First-principles data

Compound	Space group	System	Theory	Remark	Result
zinc-blende InP	F-43m	Si–Cd defect pair (Si_{In}–Cd_{In}), charge 0, Cs symmetry, local vibrational mode: the 3rd highest of 8 found about its light atoms	HSE06 at r²SCAN's lattice	further local modes may be missing	harmonic wavenumber (64-site cell, one k-point) 412 cm-1
4H-SiC	-	Ti–C defect pair (Ti_{Si}–C_{Si}), 4H polytype, charge 0, on the Si site with 4 C at 1.88 to 1.89 Å, atom: C with 4 C at 1.63 to 1.69 Å, part of the defect	HSE06 ΔSCF on r²SCAN geometries	such values missed their lab check	core-level C 1s binding-energy shift (relative to the mean over C's sites in the perfect crystal) 3.44 eV
amorphous In-Ga-Zn-O (In:Ga:Zn = 2:3:1)	-	O atom (bonded to 3 In and 1 Ga; 2.88 Å from the defect) at interstitial H (charge +1; as a hydroxyl; nearest metals Ga at 2.4 Å, In at 2.5 Å, Ga at 2.5 Å, Ga at 2.8 Å and Ga at 3.0 Å)	r²SCAN	not checked against measurements; a learned potential made the glass; includes a lasting rearrangement of the glass; without the cell's charged background, about 0.2 eV higher per unit of positive charge; with the core hole its sign may differ	initial-state O 1s binding-energy shift (relative to its element's mean in the defect-free film) -0.15 eV; initial-state O 1s binding-energy shift (relative to the same atom without the defect) 0.24 eV
InGaZnO4	P2/m	missing O atom, Ga and Zn ordered in rows, charge +1, spin 1/2, on the O site with 3 In and 1 Zn at a mean 2.12 Å, about Cs symmetry, nucleus: In with 5 O at 2.12 to 2.22 Å, 3.42 Å from the atom with the most spin, mean of 2 alike	PBEsol on HSE06 geometries	this charge is never the stable one	quadrupole coupling eQVzz/h of ¹¹⁵In 218 MHz; net spin on the atom (in its Voronoi cell) 0.100 electrons
the gas-phase dissociative ionization e⁻ + HfF(NMe2) → HfF + NMe2⁺ (rearranged) + 2 e⁻	-	-	CCSD(T)//ωB97X-D3(BJ)	not checked against measurements	thermochemical threshold energy at 0 K 9.73 eV
wurtzite ZnO	-	zinc–oxygen divacancy (v_{Zn}–v_{O}), net spin moment: 1 μB for charge +1, 0 μB for charge 0	r²SCAN	one charge would lose its carrier to a band; such energies were too low in their lab check	vertical emission energy if radiative (electron capture at charge +1) 0.99 eV; vertical photoionization energy (hole release from charge +1) 0.26 eV
β-Si3N4	P63/m	Ge on Si's site next to P on Si's site, net spin 1 μB at charge 0 and 0 μB at charge -1, in a metastable form at charge -1	HSE06	one charge is never the lowest (negative U); such values missed their lab check	emission width at 0 K (hole capture at charge -1) 0.66 eV
wurtzite AlN	P6_3mc	W substitutional on Al, net spin moment: 4 μB for charge -1, 5 μB for charge -2	HSE06 + one-dimensional multiphonon theory	the carrier changes its orbital on the way; such values missed their lab check badly, and real capture can be far faster	direct multiphonon capture cross-section at 300 K (electron capture at charge -1) 1.7e-18 cm²; direct multiphonon capture cross-section at 150 K (electron capture at charge -1) 7.1e-20 cm²; direct multiphonon capture cross-section at 450 K (electron capture at charge -1) 6.7e-18 cm²; direct multiphonon capture coefficient at 300 K (electron capture at charge -1) 3.6e-11 cm³/s; activation energy of the capture cross-section near 300 K (electron capture at charge -1) 0.10 eV